Computed values

Formula  Symmetry  Functional  Result  measured
Ba1 O3 Ti1  No. 194  r2SCAN meta-GGA  formation energy from the elements -3.38 eV per atom  Ba1 O3 Ti1 (α): formation enthalpy -1651.8 kJ/mol (298 K)
F3 K4  No. 166  r2SCAN meta-GGA  net spin moment 0.00 Bohr magnetons per atom  -